Simulation summary

With r²SCAN+rVV10, we obtain for the (001) facet of ordered InAs0.75P0.25 (space group Pmm2) (a half layer of In termination above 2 As, from the bulk band edges) an ionization potential of 4.75 eV.
Calculations on the (0001) facet of NaDySe2 (sodium dysprosium selenide) (space group R-3m) (a half layer of Na termination above Se, from the bulk band edges) with r²SCAN+rVV10 (remark: 4f levels left out) yield an ionization potential of 3.32 eV.
With HSE06, we obtain for the (10-2) facet of KHC2O4 (space group P21/c) (O termination above C, from the bulk band edges) an ionization potential of 7.49 eV.
Calculations on the (001) facet of PrTeCl (space group P4/nmm) (Te termination above Pr, from the bulk band edges) with r²SCAN+rVV10 (remark: 4f levels left out) yield an ionization potential of 5.85 eV.
With r2SCAN, we obtain for the (10-11) facet of MgRhF6 (magnesium rhodium fluoride) (space group R-3) (a half layer of Mg termination above F, from the bulk band edges) an ionization potential of 8.09 eV.
With r²SCAN+rVV10, we obtain for the (111) facet of Sr2SnGeTe4 (space group P2/m) (Sr2SnGeTe4 termination above Sr2SnGeTe4, from the bulk band edges) an ionization potential of 4.22 eV.
Calculations on the (02-21) surface of Ag3CuO2 (space group R-3m) (ending in O over Ag3Cu, from the bulk band edges) with HSE06 yield an ionization potential of 5.87 eV.
With HSE06, we obtain for the (010) facet of Na3NbS4 (sodium niobium sulfide) (space group Fdd2) (S termination above NaS3, from the bulk band edges) an ionization potential of 6.91 eV.
Calculations on the (001) facet of MgMnSe2 (magnesium manganese selenide) (space group P-4m2) (a half layer of Mg termination above Se, from the bulk band edges) with r²SCAN+rVV10 yield an ionization potential of 7.33 eV.
With HSE06, we obtain for the (100) facet of CuAu-ordered Ga0.5Al0.5N (space group P-4m2) (GaN termination above AlN, from the bulk band edges) an ionization potential of 6.79 eV.
Calculations on the (010) facet of C12H10N2O4SZn (space group C2/c) (2 O termination above S, 2 O, a half layer of H, Zn, C2H2, C2N2 and C4H2, from the bulk band edges) with HSE06 yield an ionization potential of 9.14 eV.
Calculations on the (121) surface of Ca2SiS4 (space group Pnma) (ending in S over 2 S, from the bulk band edges) with HSE06 yield an ionization potential of 6.92 eV.